DFT results

Formula	Space group	Theory	Result
hafnium niobium germanide (Hf2NbGe2)	P4/mbm, #127	DFT (r2SCAN)	absorption cross section per unit volume of a small sphere in water from 400 to 700 nm 13 μm²/μm³; absorption cross section per unit volume of a small sphere in water from 700 to 1350 nm 5.7 μm²/μm³
Mg5In intermetallic	P-62m, #189	DFT (r2SCAN)	formation energy from the elements -0.1 eV atom⁻¹